Simulation summary

formula, space group, functional, result
Rb2Cd2PoO6, "C2/m, No. 12", r²SCAN, hole mass (along b) 2.6 m_e; hole mass (at 8° from a) 8.1 m_e; hole mass (at 8° from the normal to the ab plane) 31 m_e
LiGdOSe, P4/nmm, r²SCAN, hole mass (in the ab plane) 0.59 m_e; hole mass (along c) 1.6 m_e
Cs2In2(Te4O10)(TeO3)2, "P-1, No. 2", r²SCAN, hole mass (at 11° from the normal to the ac plane) 2.4 m_e; hole mass (at 11° from c) 9.4 m_e; hole mass (at 13° from the normal to the bc plane) 12 m_e
germanium ditelluride (GeTe2), "I-42d, No. 122", r²SCAN+rVV10, hole mass (in the ab plane) 0.58 m_e; hole mass (along c) 0.32 m_e
barium ferroniobate (Ba2FeNbO6), "P63/mmc, No. 194", r²SCAN+U, hole mass (in the ab plane) 6.6 m_e; hole mass (along c) 35 m_e
isokite (CaMg(PO4)F), -, r²SCAN, hole mass (at 11° from [101]) 3.9 m_e; hole mass (along b) 10 m_e; hole mass (at 7° from [10−1]) 14 m_e
potassium aluminum selenide (K3AlSe3), "P21/c, No. 14", r²SCAN+rVV10, hole mass (at 17° from c) 2.2 m_e; hole mass (along b) 2.9 m_e; hole mass (at 17° from the normal to the bc plane) 9.9 m_e
C8H12HgN2S2, "C2/c, No. 15", r²SCAN+rVV10, hole mass (along [101]) 0.46 m_e; hole mass (along b) 14 m_e; hole mass (at 7° from [10−1]) 15 m_e
cesium sodium zinc telluride (CsNaZnTe2), "C2/c, No. 15", r²SCAN+rVV10, hole mass (at 10° from a) 0.47 m_e; hole mass (along b) 1.2 m_e; hole mass (at 10° from the normal to the ab plane) 1.9 m_e
CsSb(PO4)2, "P-3, No. 147", r²SCAN, hole mass (in the ab plane) 6.6 m_e; hole mass (along c) 2.4 m_e
RbSnBr2Cl, "I4/mcm, No. 140", r²SCAN+rVV10, hole mass (in the ab plane) 0.14 m_e; hole mass (along c) 0.13 m_e
cesium beryllium manganese chloride (CsBe2MnCl8), "P-1, No. 2", r²SCAN+U+rVV10, hole mass (at 24° from [11−1]) 1.1 m_e; hole mass (at 9° from [111]) 2.4 m_e; hole mass (at 27° from the normal to the bc plane) 8.2 m_e
trisilver phosphate (Ag3PO4), "R3c, No. 161", r²SCAN, hole mass (in the ab plane) 2.2 m_e; hole mass (along c) 1.7 m_e
cesium beryllium hafnium sulfide (Cs2BeHfS4), "Fddd, No. 70", r²SCAN+rVV10, hole mass (along a) 0.72 m_e; hole mass (along b) 1.9 m_e; hole mass (along c) 21 m_e
SrH2Cl2, C2/m, r²SCAN+rVV10, hole mass (at 3° from [10−1]) 3.2 m_e; hole mass (along b) 7.2 m_e; hole mass (at 7° from [101]) 7.6 m_e
SrPbMnBr6, P-31c, r²SCAN+U+rVV10, hole mass (in the ab plane) 2.6 m_e; hole mass (along c) 23 m_e
K2Ag2NpSe4, C2/m, r²SCAN+rVV10, hole mass (along b) 0.41 m_e; hole mass (at 6° from a) 3.4 m_e; hole mass (at 6° from the normal to the ab plane) 14 m_e
hexagonal samarium(III) hydride, "P-3c1, No. 165", r²SCAN, hole mass (in the ab plane) 0.37 m_e; hole mass (along c) 0.31 m_e
sodium lead bromide (Na2PbBr4), "Cmmm, No. 65", r²SCAN+rVV10, hole mass (along b) 1.3 m_e; hole mass (along a) 1.7 m_e; hole mass (along c) 2.4 m_e
CH3OSCl, "P21/c, No. 14", r²SCAN+rVV10, hole mass (at 9° from a) 0.97 m_e; hole mass (along b) 3.0 m_e; hole mass (at 9° from the normal to the ab plane) 3.5 m_e
lanthanum silver oxide (LaAg2O4), "I41/a, No. 88", r²SCAN, hole mass (in the ab plane) 14 m_e; hole mass (along c) 11 m_e
Na3NbBr7, Cm, r²SCAN+rVV10, hole mass (along a) 3.0 m_e; hole mass (along b) 5.9 m_e
trimagnesium diphosphide (Mg3P2), "P42/nmc, No. 137", r²SCAN, hole mass (in the ab plane) 1.1 m_e; hole mass (along c) 1.5 m_e
sodium gallium chromium oxide (NaGaCr2O8), "C2/m, No. 12", r²SCAN, hole mass (along b) 1.4 m_e; hole mass (at 17° from [10−1]) 2.0 m_e; hole mass (at 5° from [101]) 34 m_e
SrCuP2O7, P21/c, r²SCAN, hole mass (along a) 2.1 m_e
LiNdTi2O6, Pmc21, r²SCAN, hole mass (along b) 3.3 m_e; hole mass (along c) 5.4 m_e; hole mass (along a) 9.1 m_e
KScCl4, Pbcn, r²SCAN+rVV10, hole mass (along a) 2.8 m_e; hole mass (along c) 7.5 m_e
calcium bismuth oxide (CaBi2O5), "C2/c, No. 15", r²SCAN, hole mass (along a) 1.7 m_e; hole mass (along b) 1.8 m_e; hole mass (along c) 12 m_e
C6H6AsBrO3, "P21/c, No. 14", r²SCAN+rVV10, hole mass (at 3° from [101]) 2.2 m_e; hole mass (along b) 9.9 m_e; hole mass (at 8° from [10−1]) 49 m_e
C11H9N5S, P-1, r²SCAN+rVV10, hole mass (at 6° from b) 4.4 m_e; hole mass (at 12° from the normal to the bc plane) 50 m_e
BaSrPBr, "R3m, No. 160", r²SCAN+rVV10, hole mass (in the ab plane) 2.9 m_e; hole mass (along c) 9.8 m_e
Ba4Ru3TaO12, R-3m, r²SCAN, hole mass (in the ab plane) 4.9 m_e